First-principles data

[DFT (r2SCAN)] Y5CuAl4 (P4/mmm, tetragonal): interband imaginary permittivity ε″ at 0.5 eV = 31, interband imaginary permittivity ε″ at 0.75 eV = 26, interband imaginary permittivity ε″ at 1 eV = 23, interband imaginary permittivity ε″ at 1.25 eV = 24, interband imaginary permittivity ε″ at 1.5 eV = 32, interband imaginary permittivity ε″ at 2 eV = 28
[DFT (r2SCAN)] Cu2AuGa2 (C2/m, monoclinic): interband imaginary permittivity ε″ at 3 eV = 12, interband imaginary permittivity ε″ at 5 eV = 5.5
[DFT (r2SCAN)] IrGa (P213): interband imaginary permittivity ε″ at 3 eV = 12, interband imaginary permittivity ε″ at 5 eV = 8.8
[DFT (r2SCAN)] BaPt2SbAs (P2_1/m, monoclinic): interband imaginary permittivity ε″ at 3 eV = 8.6, interband imaginary permittivity ε″ at 5 eV = 8.4
[DFT (r2SCAN)] NiPdIn2 (Fm-3m, cubic): interband imaginary permittivity ε″ at 3 eV = 8.3, interband imaginary permittivity ε″ at 5 eV = 7.6
[DFT (r2SCAN)] BaCuAg (P-6m2, hexagonal): interband imaginary permittivity ε″ at 3 eV = 6.9, interband imaginary permittivity ε″ at 5 eV = 3.9
[DFT (r2SCAN)] Hf4InAlC2 (P-6m2, hexagonal): interband imaginary permittivity ε″ at 0.5 eV = 19, interband imaginary permittivity ε″ at 0.75 eV = 21, interband imaginary permittivity ε″ at 1 eV = 21, interband imaginary permittivity ε″ at 1.25 eV = 17, interband imaginary permittivity ε″ at 1.5 eV = 18, interband imaginary permittivity ε″ at 2 eV = 18
[DFT (r2SCAN)] Pt9Ag3B5 (P-62m, hexagonal): interband imaginary permittivity ε″ at 0.5 eV = 74, interband imaginary permittivity ε″ at 0.75 eV = 39, interband imaginary permittivity ε″ at 1 eV = 34, interband imaginary permittivity ε″ at 1.25 eV = 44, interband imaginary permittivity ε″ at 1.5 eV = 28, interband imaginary permittivity ε″ at 2 eV = 22
[DFT (r2SCAN)] Sr2Mg2Au (C2/c, monoclinic): interband imaginary permittivity ε″ at 0.5 eV = 83, interband imaginary permittivity ε″ at 0.75 eV = 49, interband imaginary permittivity ε″ at 1 eV = 33, interband imaginary permittivity ε″ at 1.25 eV = 24, interband imaginary permittivity ε″ at 1.5 eV = 16, interband imaginary permittivity ε″ at 2 eV = 10
[DFT (r2SCAN)] YTiGe3 (P6_3/mmc, hexagonal): interband imaginary permittivity ε″ at 3 eV = 21, interband imaginary permittivity ε″ at 5 eV = 11
[DFT (r2SCAN)] Sr2Pt4ZnGe3 (P-4m2, tetragonal): interband imaginary permittivity ε″ at 3 eV = 8.6, interband imaginary permittivity ε″ at 5 eV = 5.5
[DFT (r2SCAN)] TaWIr6 (P4/mmm, tetragonal): interband imaginary permittivity ε″ at 0.5 eV = 9.5, interband imaginary permittivity ε″ at 0.75 eV = 24, interband imaginary permittivity ε″ at 1 eV = 30, interband imaginary permittivity ε″ at 1.25 eV = 41, interband imaginary permittivity ε″ at 1.5 eV = 37, interband imaginary permittivity ε″ at 2 eV = 39
[DFT (r2SCAN)] BaPtZnIn2 (P4/nmm, tetragonal): interband imaginary permittivity ε″ at 3 eV = 8.1, interband imaginary permittivity ε″ at 5 eV = 4.7
[DFT (r2SCAN)] La3Pd4Cu2 (C2/m, monoclinic): interband imaginary permittivity ε″ at 0.5 eV = 43, interband imaginary permittivity ε″ at 0.75 eV = 32, interband imaginary permittivity ε″ at 1 eV = 32, interband imaginary permittivity ε″ at 1.25 eV = 18, interband imaginary permittivity ε″ at 1.5 eV = 14, interband imaginary permittivity ε″ at 2 eV = 15
[DFT (r2SCAN)] Sc3Ni2 (R-3, rhombohedral): interband imaginary permittivity ε″ at 3 eV = 14, interband imaginary permittivity ε″ at 5 eV = 5.7
[DFT (r2SCAN)] Zr3Ag (Imm2): interband imaginary permittivity ε″ at 0.5 eV = 80, interband imaginary permittivity ε″ at 0.75 eV = 75, interband imaginary permittivity ε″ at 1 eV = 53, interband imaginary permittivity ε″ at 1.25 eV = 44, interband imaginary permittivity ε″ at 1.5 eV = 28, interband imaginary permittivity ε″ at 2 eV = 24